Formula; Space group; Case; Functional; Remark; Result
reaction Rh(Cp)* → Rh(cyclo[CCHCHCHCH])* + H* on Al/Rh-terminated RhAl(110) precovered with 3.0 Cl per nm²; -; slab area 1.01 × 10⁻¹⁴ cm² per cell; harmonic transition-state theory on r2SCAN+rVV10//rev-vdW-DF2; the same calculation in rev-vdW-DF2 missed its lab check on clean surfaces' barriers; "log10 kf(200 °C) in s⁻¹ -0.1; log10 kf(300 °C) in s⁻¹ 2.1; log10 kf(400 °C) in s⁻¹ 3.7; 300 °C reverse rate constant per site at unit coverages, log10(k/s⁻¹) 3.5"
hydroxylated bixbyite In2O3(111), with 3.4 bridging OH per nm²; -; "reaction O-H* + O-In(acac)2* → (O)2In(acac)* + Hacac (later ligand exchange; following O-H* + In(acac)3 → O-In(acac)2* + Hacac; the grafted In is bonded to one O and one OH of the surface), 1.78 nm² cell"; HSE06-D3(BJ)//r2SCAN+rVV10; "not checked against measurements; may be largely strain"; "reaction energy including product desorption 2.57 eV; E_rxn, adsorbed final state, no desorption 1.56 eV; energy required to desorb the gaseous product 1.01 eV"
the reaction Rh(C2H4)2(acac)* → Rh(CH3C(O)CHC(CH2)O)(C2H4)2* + H* on Rh(211) precovered with 1.7 acac per nm²; -; 1.78 nm² cell, acac: acetylacetonate; rev-vdW-DF2; -; "length of the breaking C-H bond in the transition state 1.44 angstrom; magnitude of the TS imaginary frequency with the slab atoms held fixed 622 1/cm; q_Bader(ads) at the TS -0.17 e; ΔZPE‡ (forward) -0.15 eV"
rutile TiO₂; No. 136; rhodium substituting for titanium (Rh(Ti)), charge +1, spin 1, about Cs symmetry, nucleus: O with 3 Ti at 1.93 to 1.98 Å, 3.53 Å from the atom with the most spin, mean of 2 alike; r2SCAN on HSE06 geometries; -; "¹⁷O CQ 1.54 MHz; Voronoi spin population of the atom 0.014 electrons"
bare Mo(110); -; "band of the umbrella of CH3 bonded to Mo and Si (mixed with the antisymmetric deformation of CH3 bonded to Mo and Si; 3 modes per cell) at the reacting site after the step SiMe3(NMe2) → SiMe3* + NMe2*, 1.1 nm² cell"; rev-vdW-DF2; "such values missed their lab check in r2SCAN+rVV10; the product may have lower forms"; harmonic freq. (intensity-weighted avg.) 1300 1/cm
monoclinic ZrO2; P21/c; C on O's site next to Si on Zr's site, charge +1, spin 1/2, on the O site with 4 Zr at a mean 2.21 Å, about C1 symmetry, nucleus: Zr with 7 O at 2.02 to 2.31 Å, 3.21 Å from the atom with the most spin; PBEsol on HSE06 geometries; "this charge is never the stable one; the isotropic part lacks core polarization"; b(⁹¹Zr) (axial hf coupling, A∥ = a + 2b) -1.63 MHz
amorphous 1:4:1 indium-gallium-zinc oxide; -; "O atom (bonded to 1 In and 3 Ga; to 1 In and 2 Ga without the defect; 2.36 Å from the defect) at an O vacancy (charge +2; the missing O was bonded to 3 In and 1 Ga; nearest metals In at 2.4 Å, In at 2.5 Å, In at 2.5 Å, Ga at 2.5 Å and Ga at 3.2 Å)"; HSE06 on r2SCAN geometries; "such values missed their lab check; a learned potential made the glass; includes a lasting rearrangement of the glass"; C_Q(¹⁷O) 2.32 MHz
SnClF + HF → SnF₂ + HCl TS (protolysis, gas phase); -; reaction path with spin multiplicity 1; ωB97X-D3(BJ); -; "breaking Sn–Cl bond length 2.74 angstrom; Mayer bond index of the breaking Sn···Cl bond 0.42; breaking H–F bond length 1.36 angstrom; Mayer bond index of the breaking H···F bond 0.24; r_Sn–F (forming bond) 2.08 angstrom; Mayer bond order (MBO) of the Sn–F bond being formed 0.53"
H₂O₂-mediated cleavage of the Zr–N bond in aqueous solution (O–O bond preserved, oxidised zirconium nitride surface modelled as a Zr(OH)₃-NHZr(OH)₃ cluster); -; pathway with the entering group first bound to the metal, at 1 M etchant with 3 more explicit waters; r2SCAN-D4/SMD//B3LYP-D4; "this method missed its lab check; the metal has fewer neighbors than in many solids, so may react far more easily than its film; the metal may hold too few waters; ωB97M-V's barriers on metals are below measured ones; forms with a further bridge, which can be much lower, were left out"; decadic logarithm of the Eyring–Polanyi rate per bond in s⁻¹ at 25 °C with etchant at 1 mol dm⁻³ 3.8
α-cristobalite SiO₂(101) with 4.9 Si-H groups per nm²; -; "C atom (in C5H9O2; bonded to 2 C and O) of reacted acetylacetone (enol) (turned into C5H9O2 (with H from the slab, on Si)), 0.61 nm⁻² coverage"; HSE06 ΔSCF on r2SCAN+rVV10 geometries; "not checked against measurements; other products may be lower"; C 1s photoelectron peak shift on the binding-energy scale, measured from C bonded to O and 2 C in Hacac vapour with heavy neighbours 1.31, 1.38 and 1.49 Å away -1.49 eV
InP; -; copper substituting for indium (Cu(In)), spin magnetic moments of 1 and 0 μB in charge states -1 and -2, respectively; HISS; such values missed their lab check; "vertical luminescence energy for conduction-band electron capture, initial defect charge -1 0.81 eV; optical ionization energy (vertical) for electron detrapping from charge -2 1.09 eV; classical (Franck-Condon) emission energy for radiative hole capture at charge -2 0.64 eV; E_opt (vertical), hole photoionization to the valence band from charge -1 0.92 eV"
(101̄4) facet of MnCl₂; -; reaction Mn* + 2 Cl* + HNMe2(g) → Mn vacancy + MnCl(NMe2)(g) + HCl(g) at a top Mn atom (originally bonded to 5 Cl), periodic surface cell, 1.58 nm² in area; r2SCAN+rVV10; this method missed its lab check on which materials etch; ΔE_rxn per atom removed (overall reaction) 4.12 eV
CH2 adsorbed on Ir(111) precovered with 2.5 Me-amd per nm²; -; 1.61 nm² cell, Me-amd: N,N'-dimethylacetamidinate; r2SCAN+rVV10//rev-vdW-DF2; "the same calculation in rev-vdW-DF2 missed its lab check on clean surfaces; an adsorbed state may be short-lived; the clean surface's cell may differ in width"; change in adsorption energy relative to the clean surface (positive = weaker binding) 0.17 eV
NbSi2; P6222; Zn on Nb's site; PBEsol on r2SCAN geometries; not checked against measurements; solution energy of Zn relative to bulk Zn and bulk Nb 3.67 eV
amorphous In-Ga oxide (In:Ga = 1:2); -; "O atom (neighbours Ga at 1.83 Å (which has 4 O), Ga at 1.86 Å (4 O), In at 2.17 Å (5 O); 2.64 Å from the defect) at an O vacancy (charge 0; the missing O was bonded to 2 In and 2 Ga; nearest metals Ga at 1.5 Å, In at 1.8 Å, In at 2.2 Å, Ga at 2.5 Å and Ga at 3.7 Å)"; r2SCAN with half a core hole; "such values missed their lab check; a learned potential made the glass"; "defect-induced shift of the same atom's O K-edge onset -0.36 eV; O K-edge NEXAFS centroid shift referenced to the same atom without the defect -0.29 eV"
pristine Al(111); -; ordered monolayer of the thiol C11H24OS (R-SH → RS* + ½ H2, R = 11-hydroxyundecyl), 4.84 molecules per square nanometre, with 1 in the computational cell; BEEF-vdW on rev-vdW-DF2 geometries; "this kind of calculation missed its lab check; such changes were mostly too negative; a thicker slab binds a little more weakly"; work function shift ΔΦ on coating -0.63 eV